DFT results

Mg2MnO3 (I4/mmm) by r²SCAN => ΔH_f -2.6 eV/atom
As2CeCoRu (Cmme) by r²SCAN => ΔH_f -0.8 eV/atom
Br6HfTl2 (P4/mnc) by r2SCAN+rVV10 => ΔH_f -1.4 eV/atom
Cu2F10Mn3 (P-1) by r2SCAN+U => ΔH_f -2.5 eV/atom
KO2Tl (R-3m) by PBE => ΔH_f -1.0 eV/atom
PtIrF8 (P2) by r²SCAN => ΔH_f -1.5 eV/atom
Cs3NiO3 (Amm2) by r²SCAN => ΔH_f -1.3 eV/atom
Na5Sc3Se10Zr2 (C2/m), no spin by r2SCAN+rVV10 => ΔH_f -1.7 eV/atom
full-Heusler LiPd2Si by r²SCAN => ΔH_f -0.7 eV/atom
CHf2N4 (Immm) by r²SCAN => ΔH_f -1.3 eV/atom
InO6RuSr2 (P2_1/c) by PBE => ΔH_f -1.9 eV/atom
AgCsO (Cmcm) by r2SCAN+rVV10 => ΔH_f -0.8 eV/atom
BrNTi (Pca2_1) by HSE06+D3 => ΔH_f -1.3 eV/atom
cubic antiperovskite AsCa3N by r²SCAN => ΔH_f -1.3 eV/atom
brownmillerite AlCa2MnO5 by r2SCAN+U => ΔH_f -3.0 eV/atom
AgBr4Sb (P2/m) by r2SCAN+rVV10 => ΔH_f -0.5 eV/atom
CaLi2MgN2 (P2_1/m) by r²SCAN => ΔH_f -0.7 eV/atom
delta-CW, no spin by r²SCAN => ΔH_f -0.2 eV/atom; vs measured: CW (P-6m2): formation enthalpy -38.07 kJ/mol (298 K)
KTcCuH9 (P-6m2) by r²SCAN => ΔH_f -0.1 eV/atom
AuRb (P6_3/mmc) by PBE => ΔH_f -0.2 eV/atom
BiO6Sr2V (Cmc2_1) by r²SCAN => ΔH_f -2.7 eV/atom
CaWMoO7 (Pma2) by r²SCAN => ΔH_f -2.5 eV/atom
RbCuHfS3 (Cmcm) by r²SCAN => ΔH_f -1.5 eV/atom
BGa2Ni6 (Fm-3m) by PBE => ΔH_f -0.3 eV/atom